Calculated properties

Within r²SCAN, a dilute Cr dopant in PtCo7 (space group Fm-3m) is found to have an enthalpy of dissolution per Cr atom of 0.60 eV, an E_sol(Cr) at the solubility limit of 1.08 eV and a ΔV per Cr atom of 1.7 Å³.
Within GGA-PBEsol, a dilute Cr dopant in InHf4N (space group P2/m) is found to have an enthalpy of dissolution per Cr atom of 1.11 eV, an E_sol(Cr) at the solubility limit of 1.24 eV and a ΔV per Cr atom of -8.2 Å³.
Within GGA-PBEsol, a dilute Cr dopant in Nb3TaC4 (space group Cmmm) is found to have an enthalpy of dissolution per Cr atom of 0.72 eV, an E_sol(Cr) at the solubility limit of 1.07 eV and a ΔV per Cr atom of -3.9 Å³.
Within r²SCAN, a dilute Cr solute in HfTi5C5 (space group C2/m) is found to have an enthalpy of dissolution per Cr atom of 1.11 eV, an E_sol(Cr) at the solubility limit of 1.11 eV and a ΔV per Cr atom of -1.8 Å³.
Within r²SCAN, a dilute Cr dopant in NbTiC2 (space group R-3m) is found to have an enthalpy of dissolution per Cr atom of 0.37 eV, an E_sol(Cr) at the solubility limit of 0.37 eV and a ΔV per Cr atom of -3.5 Å³.
A dilute Cr dopant in InHf3N (space group Cmcm) was studied in GGA-PBEsol, where its enthalpy of dissolution per Cr atom equals 0.88 eV, its E_sol(Cr) at the solubility limit equals 1.00 eV and its ΔV per Cr atom equals -7.0 Å³.
Within r²SCAN, a dilute Cr dopant in Ti8C2N3 (space group C2/m) is found to have an enthalpy of dissolution per Cr atom of 1.19 eV, an E_sol(Cr) at the solubility limit of 1.19 eV and a ΔV per Cr atom of -1.4 Å³.
Within r²SCAN, a dilute Cr dopant in C49-TiSi2 is found to have an enthalpy of dissolution per Cr atom of 0.47 eV, an E_sol(Cr) at the solubility limit of 1.27 eV and a ΔV per Cr atom of -2.5 Å³.
Within r²SCAN, a dilute Cr dopant in Hf4BN3 (space group Pm-3m) is found to have an enthalpy of dissolution per Cr atom of 2.37 eV, an E_sol(Cr) at the solubility limit of 2.37 eV and a ΔV per Cr atom of -4.7 Å³.
A dilute Cr solute in YTa2N4 (space group Cmcm) was studied in r²SCAN, where its enthalpy of dissolution per Cr atom equals -0.77 eV, its E_sol(Cr) at the solubility limit equals -0.08 eV and its ΔV per Cr atom equals -2.6 Å³.
Within r²SCAN, a dilute Cr dopant in AlHf3C (space group Cmcm) is found to have an enthalpy of dissolution per Cr atom of 0.78 eV, an E_sol(Cr) at the solubility limit of 0.78 eV and a ΔV per Cr atom of 0.1 Å³.
Within r²SCAN, a dilute Cr solute in Ti9C2N4 (space group P-3c1) is found to have an enthalpy of dissolution per Cr atom of 1.14 eV, an E_sol(Cr) at the solubility limit of 1.14 eV and a ΔV per Cr atom of -3.5 Å³.
Within r²SCAN, a dilute Cr dopant in PdCo8 (space group I4/mmm) is found to have an enthalpy of dissolution per Cr atom of 0.69 eV, an E_sol(Cr) at the solubility limit of 1.22 eV and a ΔV per Cr atom of -2.5 Å³.
Within r²SCAN, a dilute Cr solute in YHf2N3 (space group P-3m1) is found to have an enthalpy of dissolution per Cr atom of 1.19 eV, an E_sol(Cr) at the solubility limit of 1.19 eV and a ΔV per Cr atom of -4.2 Å³.
A dilute Cr dopant in Ta2N (space group P-31m) was studied in r²SCAN, where its enthalpy of dissolution per Cr atom equals 1.03 eV, its E_sol(Cr) at the solubility limit equals 1.03 eV and its ΔV per Cr atom equals -3.1 Å³.